Simulation summary

| formula | symmetry | method | remark | highest optical phonon frequency at Γ [cm⁻¹] |
|---|---|---|---|---|
| ordered Ba1.5Sr1.5Mg | Immm | PET-OMAD-S (machine-learned potential) | without LO-TO splitting | 160 |